DFT results

Compound, Space group, Case, Functional, Remark, Total-energy difference E − E(ordered I-4) [meV per atom]
Ag2SbGaSe4, "Aem2, #39", -, hybrid DFT (HSE06), doubtful: it includes the strain energy of another functional's geometry, 26.98
beryllium cadmium tin oxide (BeCdSnO4), "P-421m, #113", -, r2SCAN+rVV10, doubtful: it includes the strain energy of another functional's geometry, 129.2
silver zinc chloride (Ag2ZnCl4), "Aem2, #39", -, hybrid DFT (HSE06), doubtful: it includes the strain energy of another functional's geometry, 33.45
AgBiSiSe4, C2, C2 order, DFT (r2SCAN), -, 10.86
LiCuAlGaSe4, Ama2, -, r2SCANh, doubtful: it includes the strain energy of another functional's geometry, 2.123
BeZnSnGeP4, "Aem2, #39", -, HSEsol, doubtful: it includes the strain energy of another functional's geometry, 33.66
magnesium yttrium selenide (MgY2Se4), "Fmm2, #42", -, PET-MAD-S 1.6+D3(BJ) (machine-learned potential), doubtful: a label or description may not fit the structure that was computed, -188.2
SnGe2C4Si, "Aem2, #39", -, AM05, doubtful: it includes the strain energy of another functional's geometry, 5.761
Hg2SiTe4, "P1, #1", -, DFT (LDA), doubtful: it includes the strain energy of another functional's geometry, 70.70
Cd4SeSPo2, "Aem2, #39", -, HISS, doubtful: it includes the strain energy of another functional's geometry, 1.506
Ag2CuNTe4, "I-42m, #121", -, hybrid DFT (HSE06), doubtful: it includes the strain energy of another functional's geometry, 92.92
Cd2SnSiAs4, Fmm2, -, SCAN, doubtful: it includes the strain energy of another functional's geometry, 45.98
AgCuZnSnSe4, C2, C2 order, HSE12, doubtful: it includes the strain energy of another functional's geometry, -5.287
K2Au4AsP, "P1, #1", -, DFT (r2SCAN), doubtful: it includes the strain energy of another functional's geometry, 1.369
copper mercury gallium sulfide (CuHg2GaS4), "Ama2, #40", -, DFT (PBEsol), -, 14.42
Ag2CuInS4, Aem2, -, N12, doubtful: it includes the strain energy of another functional's geometry, 5.540